Calculated properties

Compound  Case  Functional  Remark  Result
an isolated pair of neutral Sr and Tc atoms  lowest electronic state found, relative to the separate atoms  scalar-relativistic PBE0  not checked against measurements  interatomic potential energy U(r) at r = 0.3 Å 9956.1 eV; interatomic potential energy U(r) at r = 0.35 Å 6700.0 eV; interatomic potential energy U(r) at r = 0.4 Å 4757.2 eV; interatomic potential energy U(r) at r = 0.45 Å 3378.8 eV; interatomic potential energy U(r) at r = 0.5 Å 2413.4 eV; interatomic potential energy U(r) at r = 0.6 Å 1335.5 eV
single gas-phase pair of neutral N and Se atoms  lowest electronic state found, relative to the separate atoms  scalar-relativistic MP2  not checked against measurements  interatomic potential energy U(r) at r = 0.125 Å 11205.0 eV; interatomic potential energy U(r) at r = 0.15 Å 8062.2 eV; interatomic potential energy U(r) at r = 0.2 Å 4610.9 eV; interatomic potential energy U(r) at r = 0.25 Å 2937.7 eV; interatomic potential energy U(r) at r = 0.3 Å 2001.6 eV; interatomic potential energy U(r) at r = 0.35 Å 1368.7 eV